DFT results

Si0.5Ge0.40625Sn0.09375/Si1−xGex (x = 0.5) heterostructure (substrate: Si0.5Ge0.40625Sn0.09375(110)) by HSE06 + SOC => electron barrier from the first layer into the second layer 0.00605 eV, hole barrier from the first layer into the second layer 0.0718 eV, computed band gap E_g of the first layer 0.851 eV, computed band gap E_g of the second layer 0.928 eV
Fm-3m HgF2(111)/P63/mmc WSe2(0001) interface by r2SCAN+rVV10 with HSE06 band edges => hole barrier from the film into the substrate -2.41 eV, electron barrier from the substrate into the film -1.34 eV
Fm-3m TiN(100)/Pnma BaBr2(100) stack by r2SCAN+rVV10 with HSE06 band edges (remark: this method failed a lab check: a barrier's change between two metals on one substrate) => E_c − E_F at the interface 0.634 eV, E_F − E_v at the interface 4.56 eV
film of R-3m RbSmO2(10-14) on Cmcm Ta3N5(001) by r2SCAN+rVV10 => work of interfacial separation 1.58 J m-2, shortest interatomic distance across the interface 1.95 Å, interface dipole (ID) -2.64 eV
Mo3Al gate electrode on a-Al2O3 by DFT (r2SCAN) (remark: a learned potential made the glass; this method failed a lab check: effective work function on HfO₂) => effective work function 3.85 eV
film of I41/amd YSi2(103) on P4/mmm CoPt(001) by r2SCAN+rVV10 => work of interfacial separation 4.04 J m-2, shortest interatomic distance across the interface 2.34 Å, ΔΦ (film relative to the substrate) -0.937 eV
film of I41/amd YSi2(001) on Pm-3m HoRh(110) by r2SCAN+rVV10 => work of interfacial separation 2.97 J m-2, shortest interatomic distance across the interface 2.28 Å, ΔΦ (film relative to the substrate) 0.742 eV
Fm-3m HoAs(100) on P3121 Te(10-10), fit 2 by r2SCAN+rVV10 (remark: this method failed a lab check: work of separation) => work of interfacial separation 0.534 J m-2
film of Pm-3m NbRh3(110) on Ia-3 Y2O3(110) by r2SCAN+rVV10 (remark: this method failed a lab check: work of separation) => work of interfacial separation 2.50 J m-2
film of Fm-3m ZrN(100) on I-4 BAsO4(100) by r2SCAN+rVV10 (remark: this method failed a lab check: work of separation) => work of interfacial separation 2.91 J m-2
film of C2/c Ta2O5(110) on Pnma MoO3(100) by r2SCAN+rVV10 => work of interfacial separation 0.378 J m-2, shortest interatomic distance across the interface 2.24 Å, interface dipole (ID) 0.301 eV
Fm-3m Rb2PbCl6(111)/R-3m RbHoSe2(0001) interface by r2SCAN+rVV10 with HSE06 band edges (remark: 4f levels left out) => hole barrier from the film into the substrate -1.80 eV, electron barrier from the substrate into the film -2.09 eV